## GeLaNPd (P4/nmm, no. 129)
PET-OMat-S (machine-learned potential) results
C44: 63.52 GPa
isotropic Poisson ratio (VRH): 0.337